DFT results

According to GGA-PBE, TbNiIn₂ [Cmcm, no. 63] has a heat of formation of -0.4 eV per atom.
At the r²SCAN level, Ta₂Be₂C₃ [P6₃/mmc, no. 194] shows a heat of formation of -0.4 eV per atom.